crystal	space group	functional	remark	result
Sc2InBN4	R-3m, no. 166	PET-OMAD-S (machine-learned potential)	doubtful: the cell is unstable against strain in DFT	elastic constant C11 -467.2 GPa; elastic constant C12 976.0 GPa; elastic constant C13 122.8 GPa; elastic constant C33 416.2 GPa; elastic constant C44 -76.68 GPa
ordered Ta0.5Nb0.5N	P3m1, no. 156	PET-OMat-S (machine-learned potential)	-	elastic constant C11 209.6 GPa; elastic constant C12 200.9 GPa; elastic constant C13 197.1 GPa; elastic constant C33 438.7 GPa; elastic constant C44 -66.02 GPa
strontium ruthenium bismuth oxide (Sr2RuBiO6)	Fm-3m, no. 225	PET-OMat-S (machine-learned potential)	not the ground state	elastic constant C11 272.0 GPa; elastic constant C12 57.67 GPa; elastic constant C44 -72.38 GPa
LiAlO2	R-3m	SevenNet-0 (machine-learned potential)	doubtful: the cell is unstable against strain in DFT	elastic constant C11 296.7 GPa; elastic constant C12 85.89 GPa; elastic constant C13 29.41 GPa; elastic constant C33 350.1 GPa; elastic constant C44 -29.12 GPa